Calculations on ZnInMn6N2 [P4/mmm] with SevenNet-0 (machine-learned potential) yield a volume of 11.6 Å³/atom.
With PET-MAD-S 1.6 (machine-learned potential), we obtain for NaCl-type tin monophosphide a volume of 21.4 Å³/atom.